Simulation summary

Q: What does HSE06 give for tetragonal Ag₂GaBS₄ in I4̄, tetragonal?
A: The calculated band gap is 2.88 eV.

Q: What does HSE06 give for tetragonal Ag₂HgGeS₄ in I4̄2m, tetragonal?
A: The calculated band gap is 1.23 eV.

Q: What does PBE0 give for triclinic CuAl₇W₁₂O₄₈ in P1, triclinic?
A: The calculated band gap is 3.24 eV.

Task: estimate the HSE06 result for rhombohedral Ba₃V₂S₈ in R3̄m, rhombohedral.
Answer: calculated band gap 2.12 eV

Task: estimate the r2SCAN result for Ti4WC5 in R-3m.
Answer: calculated band gap 0.00 eV

Q: What does HSE06 give for monoclinic Ag₂CdGeTe₂S₂ in C2, monoclinic?
A: The calculated band gap is 1.09 eV.

Q: What does HSE06 give for cubic ordered Ga₀.₈₇₅Al₀.₁₂₅P in F4̄3m, cubic?
A: The calculated band gap is 2.25 eV.

Task: estimate the HSE06 result for rhombohedral ZnGa₁₀O₁₆ in R3m, rhombohedral.
Answer: calculated band gap 3.99 eV

Q: What does HSE06+D3 give for tetragonal CsNaTe in P4/nmm, tetragonal?
A: The calculated band gap is 3.10 eV.

Q: What does HSE06 give for monoclinic RbNb(PO₄)₂ in C2/m, monoclinic?
A: The calculated band gap is 4.32 eV.

Q: What does DD-r²SCANH with spin-orbit coupling give for rhombohedral Ag₃NSeO₃ in R3c, rhombohedral?
A: The calculated band gap is 2.34 eV.

Q: What does r²SCAN+rVV10 give for Mo32SeS63 in P3m1?
A: The calculated band gap is 1.01 eV.